First-principles data

A surface Ga atom (bonded to 3 N, and to O of the adsorbate; 0.1 Å below the adsorbate-free surface's top heavy atom; one of 5 alike) beside reacted W(CO)6 (split into C6O5W (on Ga and N) and O (on Ga)) on bare GaN(10-10) (coverage 1.01 per nm²) was studied in r2SCAN+rVV10 (remark: other products may be lower), where its shortest Ga–N bond equals 1.84 angstrom, its length of the longest gallium–nitrogen bond equals 1.92 angstrom and its distance from surface Ga to the bonded O atom of the adsorbate equals 2.14 angstrom.